TlSnS3 (P-1, triclinic) / hybrid DFT (HSE06) / theoretical band gap 2.1 eV
Ca5TeS4 (I4/mmm) / DFT (r2SCAN) / volume per atom 25 Å³ per atom